PmBr2Cl (Cmcm) was studied in r2SCAN+rVV10, where its conduction-band effective mass equals 1.30 m_e.

HfMnSi (P-62m) was studied in DFT (r2SCAN), where its ħω_p equals 2.16 eV, its RMS Fermi velocity equals 2.82 ×10⁵ m/s, its product of electrical resistivity ρ and carrier mean free path λ equals 34.3 ×10⁻¹⁶ Ω m², its plasma frequency along the direction where it is lowest equals 1.54 eV, its max. plasma freq. equals 3.04 eV and its ρλ product along the best axis equals 18.6 ×10⁻¹⁶ Ω m².

AuAg5Sr6 (Cmmm) was studied in DFT (r2SCAN), where its N(E_F) equals 0.82 per eV per atom.

Within DFT (r2SCAN), Ag4La5 (C2/m) is found to have a NN Ag–Ag separation of 2.87 Å and a La–Ag nearest-neighbor distance of 3.05 Å.

Within r2SCAN + spin-orbit coupling, x-Ca2SiO4 (P21/c) is found to have a spin-orbit-induced spin splitting in the valence band of 0.00 meV, a spin-splitting coefficient α_VB of 0.00 eV Å, a conduction band spin-splitting energy of 0.00 meV and a spin-splitting coefficient α for conduction electrons of 0.00 eV Å.

TaBiBa2S6 (C2/m) was studied in r2SCAN+rVV10 shifted to the HSE06 gap, where its calculated absorption onset energy minus bandgap equals 0.17 eV, its direct absorption onset at α = 10 μm⁻¹ equals 1.88 eV, its direct contribution to the absorption coefficient at 589 nm equals 24 per μm and its ideal solar cell efficiency for a 0.5 μm thick absorber with direct absorption only equals 25.4 %.

Within DFT (r2SCAN), Ca2RbIO6 (Pnnm) is found to have a ΔE_f of -1.9 eV atom⁻¹.

Within r2SCAN+U, NiTi4O4(PO4)4 (P21/c) is found to have a saturation magnetization of 0.13 T.

Within DFT (r2SCAN), TiAs2 (C2/m) is found to have a V/N of 17 Å^3/atom.

Tm3B5O12 (Pmna) was studied in DFT (r2SCAN), where its ΔE_f equals -3.2 eV atom⁻¹.

Within hybrid DFT (HSE06), VInHgCl6 (C2) is found to have a calculated VBM–CBM gap of 1.3 eV.

Within DFT (r2SCAN), La10Ga3As3 (P-62m) is found to have a ⟨q_Bader⟩(La) of 1.10 e, a ⟨q_Bader⟩(Ga) of -1.76 e and a ⟨q_Bader⟩(As) of -1.79 e.

Within DFT (r2SCAN), Co5Sc2B4 (Fmmm) is found to have a bulk modulus K of 213 GPa.

Within r2SCAN+rVV10, C8H20N2NiO6 (P2_1/c) is found to have a number of electrons in occupied 2p states per N atom of 4.1, a mean energy of the filled nitrogen 2p states measured from the valence band edge of -5.88 eV, a number of electrons in occupied 1s states per H atom of 0.6, a mean energy of the filled hydrogen 1s states measured from the valence band edge of -6.36 eV, a number of electrons in occupied 3d states per Ni atom of 8.3 and a mean energy of the filled nickel 3d states measured from the valence band edge of -1.62 eV.

Within r2SCAN+rVV10, Zr2Te3 (P21/m) is found to have an average Bader volume of Zr of 15.9 Å3 and an average Bader volume of Te of 37.1 Å3.

CuYBaS3 (P2_1/m) was studied in DFT (r2SCAN), where its elastic stiffness constant C11 equals 84.0 GPa, its elastic stiffness constant C12 equals 38.6 GPa, its elastic stiffness constant C13 equals 38.6 GPa, its elastic stiffness constant C22 equals 123 GPa, its elastic stiffness constant C23 equals 27.2 GPa and its elastic stiffness constant C33 equals 104 GPa.

BaSrZnS3 (Pnma) was studied in r2SCAN+rVV10, where its electron DOS effective mass equals 0.55 m_e, its 300 K effective density of conduction-band states N_C equals 1e+19 cm⁻³, its ΔE to next CB equals 0.13 eV, its hole effective mass m_h* equals 1.3 m_e, its effective hole mass for density of states calculations equals 1.9 m_e and its effective valence band density of states (300 K) equals 6.5e+19 cm⁻³.

Within DFT (r2SCAN), UCs2As2O9 (Pmmn) is found to have an As–O nearest-neighbor distance of 1.63 Å, a U–O nearest-neighbor distance of 1.79 Å and a Cs–O nearest-neighbor distance of 3.06 Å.

Within DFT (r2SCAN), PdCu2GeSe4 (I-42m) is found to have a λ at the reflectance dip of 450 nm and a reflectance at the dip minimum of 19 %.

Cu3Bi4CaO12 (Im-3) was studied in r2SCAN+U, where its ⟨q_Bader⟩(Ca) equals 1.65 e, its ⟨q_Bader⟩(Bi) equals 2.24 e, its ⟨q_Bader⟩(Cu) equals 1.15 e and its ⟨q_Bader⟩(O) equals -1.17 e.

Within DFT (r2SCAN), AlInCu2Pt2Hf2 (P-4m2) is found to have a ρ × λ (worst axis) of 22.8 ×10⁻¹⁶ Ω m².

TiCuNaSe3 (P2_1/m) was studied in DFT (r2SCAN), where its V/N equals 21 Å^3/atom.

Within DFT (r2SCAN), In2MgO4 (P4_122) is found to have a ratio of bulk modulus to shear modulus of 2.67, a speed of longitudinal sound waves of 6.22 km s⁻¹, a shear wave velocity of 3.11 km s⁻¹, a Debye sound velocity v_D of 3.49 km s⁻¹, a Debye temperature (Θ_D) of 447 K and a minimum lattice thermal conductivity κ_min of 1.3 W/(m K).

Within r2SCAN shifted to the HSE06 gap, Al2YBa3O8 (P2/c) is found to have a n_∞ of 1.89, an electronic dielectric constant of 3.59, an index of refraction n for 589 nm light of 2.03, a long-wavelength birefringence of 0.243, a refractive-index anisotropy at 589 nm of 0.502 and a direct absorption onset at α = 1 μm⁻¹ of 2.48 eV.

Within DFT (r2SCAN), Al5Cr (P6_322) is found to have a N(E_F) of 0.33 per eV per atom.

Within DFT (r2SCAN), Sr5Si2N6 (C2/c) is found to have a Si-site V_zz of 3.09 ×10²¹ V/m² and a Si-site field-gradient asymmetry parameter of 0.69.

Zn3AgCa (I4mm) was studied in DFT (r2SCAN), where its N(E_F) equals 0.49 per eV per atom.

CrTeS4 (P2/m) was studied in r2SCAN+rVV10, where its G equals 27.4 GPa, its E equals 66.4 GPa, its Poisson's ratio ν equals 0.21, its calculated density equals 4.04 g cm⁻³, its bulk modulus under hydrostatic loading equals 26.8 GPa and its universal anisotropy index A^U equals 5.2.

RhCaSbO6 (P-31c) was studied in DFT (r2SCAN), where its G equals 43.5 GPa, its E equals 115 GPa, its Poisson's ratio ν equals 0.33, its calculated density equals 5.10 g cm⁻³, its bulk modulus under hydrostatic loading equals 98.1 GPa and its universal anisotropy index A^U equals 1.5.

Within DFT (r2SCAN), InZr2Sc3 (Pmc2_1) is found to have an In-site V_zz of 12.2 ×10²¹ V/m², an In-site field-gradient asymmetry parameter of 0.33, a magnitude of e²qQ/h at the In site of 227 MHz and a highest In NQR frequency of 37.5 MHz.

Sc4Ru7Si6 (Im-3m) was studied in DFT (r2SCAN), where its ΔE_f equals -0.8 eV atom⁻¹.

Within DFT (r2SCAN), Ba2GeSi3 (Fmmm) is found to have a ⟨q_Bader⟩(Ba) of 1.18 e, a ⟨q_Bader⟩(Ge) of -0.71 e and a ⟨q_Bader⟩(Si) of -0.55 e.